Simulation summary

Formula	Symmetry	Case	Theory	Cell volume per atom [Å³/atom]
GeSn₂N₄	P2₁/m, #11	uniaxial strain ε = +1% along [001]	MACE-MPA-0 (machine-learned potential)	15.6
MgSn₂O₅ (magnesium tin oxide)	Cmcm, #63	-	rigid-ion Morse (force field)	13.0
BaPbTi₂O₆ (barium lead titanium oxide)	Fm3̄m, #225	-	PET-MAD-S 1.6 (machine-learned potential)	12.4
SnGa₈GeO₁₆	P1̄, #2	-	DFT-PBEsol	11.3